1. MoWTa₂S₈ (Imm2), Br(S) (site 4 of 4), sublattice concentration 1/16: HSE06+D3(BJ) density of states within about 0.4 eV of the Fermi level 0.261 states/eV per atom
2. NbZrCo₄Ge₄ (Cmmm): r²SCAN density of states within about 0.4 eV of the Fermi level 0.615 states/eV per atom, shear modulus (Hill average) 87.82 GPa, Young's modulus (Hill average) 227.4 GPa, energy of mixing from Co2ZrGe2 and Co2NbGe2 in the I4/mmm structure 1.231 meV/atom, Poisson's ratio (Hill average) 0.295, longitudinal speed of sound in a polycrystal 5.990 km/s
3. Cu₂KRb₃P₂ (Pm): HSE12s calculated widest gap near the Fermi level 1.869 eV, calculated gap between filled and empty levels 1.869 eV
4. AuHS (Aem2), sheet, 2 layers: HSE12 calculated band gap 3.2 eV
5. Zr3MoN6 (Cmc21): HSE calculated band gap 2.5 eV
6. (001) Ga₃CuTi₃ surface (C2/m), 13.4 Å slab: PET-OMat-S (machine-learned potential) surface energy 1.6 J/m²
7. MoAl4 (Cm), Ag substituting for Mo (11-fold site), 1 in 6: LDA density of states within about 0.4 eV of the Fermi level 0.263 states/eV per atom
8. (11-20) RuKTeO₆ surface (P312), 7.8 Å slab: GGA-PBEsol (remark: not the ground state; doubtful) surface energy 0.4 J/m²
9. InAu₁₂Mg₃ (P4/mmm), Ga(Au) (site 4 of 5), sublattice concentration 1/24: r²SCAN (remark: doubtful) substitution energy 0.2 eV
10. Cr3C2 (Cmcm), Si substituting for C (6-fold site), 1 in 12: HSE substitution energy 3.8 eV
11. NiTeO2 (P1), neutral O vacancy (site 7 of 8), 32-atom cell: GGA-PBEsol (remark: doubtful) net spin moment of the cell 0.055 μB
12. AuMg₇ (Fm-3m), Pb(Mg) (next to 12 Mg), sublattice concentration 1/56: HSE (remark: doubtful) density of states within about 0.4 eV of the Fermi level 0.417 states/eV per atom
13. PtSnS₃Se (Cm), neutral S(Se), supercell of 36 atoms: HSE06+D3(BJ) calculated widest gap near the Fermi level 1.359 eV, calculated gap between filled and empty levels 1.359 eV
14. ordered Hf₀.₅Ti₀.₅Te₂ (P-3m1), neutral V(Hf), supercell of 36 atoms: mBEEF density of states within about 0.4 eV of the Fermi level 0.504 states/eV per atom
15. Si₈CGe₇ (Pmm2), neutral V(Ge) (site 3 of 5), supercell of 32 atoms: r²SCAN mean outward shift of the defect site's first shell of neighbours -0.247 Å, largest shift of a host atom 0.426 Å
16. Bi2Te3-type diindium tritelluride, Ti(In), sublattice concentration 1/14: r²SCAN+D3(BJ) lattice constant a 4.240 Å, lattice constant c 29.95 Å, mean distance from the doped site to its 6 nearest neighbours 2.829 Å, change in volume per atom 0.738 %